formula, space group, method, result
BaCa2F7, C2/m, r2SCAN, hole band mass in a direction inclined at 18° to [100] 1.5 mₑ; effective mass of holes at 18° to the ab-plane normal 15 mₑ; hole effective mass along the b axis 19 mₑ
C4H7BF2N2O2, P21/c, r²SCAN+rVV10, hole band mass in a direction inclined at 3° to [100] 9.4 mₑ; effective mass of holes at 3° to the ab-plane normal 37 mₑ